the reaction W((CH3)3CN)2(N(CH3)2)2* → W((CH3)3CN)(N(CH3)2)2* + (CH3)3CN* on Si-terminated tetragonal WSi2(112) by rev-vdW-DF2 -> ν‡ (magnitude of the imaginary frequency, fixed slab) 127 cm⁻¹, q_Bader(ads) at the TS -1.21 e, zero-point energy correction to the forward activation energy -0.03 eV